Simulation summary

- Si dangling bond (backed by two C and one N) with As substituted for the Si, near the interface of nitrided SiO2 on 4H-SiC(11-20), interface 2, 0.7 Å inside the 4H-SiC: HISS (remark: one site in one model; the same calculation in HSE06 missed its lab check) trap energy ET − EV for the +1/0 transition, with EV of 4H-SiC 0.21 eV